First-principles data

When Cl2LaLuO2 (Imma) is calculated with PBE (remark: doubtful: the cell and its end members may not have kept one structure), the alloy formation enthalpy from the P4/nmm parent compounds LaOCl and LuOCl is 17.88 meV per atom.